Simulation summary

Task: estimate the r2SCAN meta-GGA result for monoclinic ZnLi<sub>3</sub>NaTeO<sub>6</sub> (space group C2).
Answer: effective mass of electrons 0.52 m_e

Task: estimate the r²SCAN+rVV10 result for rhombohedral Ba<sub>3</sub>As<sub>2</sub> (space group R-3c).
Answer: effective mass of electrons 0.27 m_e

Q: What does r2SCAN meta-GGA give for tetragonal Ca<sub>11</sub>Si<sub>4</sub>O<sub>18</sub>S (space group I4/mmm)?
A: The effective mass of electrons is 0.48 m_e.

Task: estimate the r²SCAN+rVV10 result for trigonal ZnKAsCl<sub>6</sub> (space group P312).
Answer: effective mass of electrons 1.50 m_e

Task: estimate the r²SCAN+rVV10 result for Sb2S3 (space group P21/c).
Answer: effective mass of electrons 0.96 m_e

Task: estimate the r²SCAN+U result for monoclinic V<sub>2</sub>La<sub>5</sub>O<sub>12</sub> (space group C2).
Answer: effective mass of electrons 15.00 m_e

Task: estimate the r2SCAN meta-GGA result for orthorhombic Cs<sub>2</sub>SrN<sub>12</sub> (space group Cmcm).
Answer: effective mass of electrons 2.50 m_e

Task: estimate the r²SCAN+U+rVV10 result for TlPbVCl6 (space group P312).
Answer: effective mass of electrons 7.00 m_e

Task: estimate the r²SCAN+rVV10 result for monoclinic C<sub>15</sub>H<sub>13</sub>BrO<sub>3</sub>S (space group P2<sub>1</sub>).
Answer: effective mass of electrons 5.70 m_e

Task: estimate the r2SCAN meta-GGA result for KCO (space group I4/mmm).
Answer: effective mass of electrons 0.67 m_e

Task: estimate the r2SCAN meta-GGA result for monoclinic Ta<sub>2</sub>K<sub>4</sub>O<sub>7</sub> (space group C2/m).
Answer: effective mass of electrons 0.59 m_e

As measured, SnCdAs2 (I-42d) has an electron mass of 0.02 m_e (chalcopyrite, magnetic susceptibility).
Task: estimate the HSE06+SOC result for chalcopyrite SnCdAs<sub>2</sub> (space group I-42d).
Answer: effective mass of electrons 0.03 m_e

Q: What does r2SCAN meta-GGA give for Cs2TcH9 (space group P-62m)?
A: The effective mass of electrons is 2.20 m_e.

Q: What does r²SCAN+U give for triclinic WLi<sub>2</sub>Si<sub>2</sub>O<sub>7</sub> (space group P-1)?
A: The effective mass of electrons is 41.00 m_e.

Q: What does r²SCAN+rVV10 give for monoclinic AuYTe<sub>2</sub> (space group Cm)?
A: The effective mass of electrons is 0.65 m_e.

Q: What does r2SCAN meta-GGA give for tetragonal PbNa<sub>2</sub>F<sub>6</sub> (space group P4<sub>2</sub>/mnm)?
A: The effective mass of electrons is 1.00 m_e.

Q: What does r²SCAN+rVV10 give for orthorhombic ScCe<sub>3</sub>O<sub>4</sub>Br<sub>4</sub> (space group Amm2)?
A: The effective mass of electrons is 8.10 m_e.

Q: What does r²SCAN+rVV10 give for orthorhombic C<sub>7</sub>H<sub>7</sub>N<sub>3</sub>O<sub>3</sub> (space group Pmn2<sub>1</sub>)?
A: The effective mass of electrons is 7.30 m_e.

Task: estimate the r2SCAN meta-GGA result for trigonal SrGeRuO<sub>6</sub> (space group P-31c).
Answer: effective mass of electrons 13.00 m_e

Q: What does r2SCAN meta-GGA give for monoclinic NbCs<sub>2</sub>F<sub>7</sub> (space group C2/c)?
A: The effective mass of electrons is 26.00 m_e.

Task: estimate the r²SCAN+rVV10 result for OsO4 (space group C2/c).
Answer: effective mass of electrons 2.70 m_e

Task: estimate the r2SCAN meta-GGA result for monoclinic HfAg<sub>2</sub>F<sub>6</sub> (space group P2<sub>1</sub>/c).
Answer: effective mass of electrons 0.59 m_e

Task: estimate the r²SCAN+rVV10 result for monoclinic PaCl<sub>5</sub> (space group C2/c).
Answer: effective mass of electrons 32.00 m_e

Q: What does r²SCAN+rVV10 give for BaCuScTe2S (space group Cmcm)?
A: The effective mass of electrons is 0.48 m_e.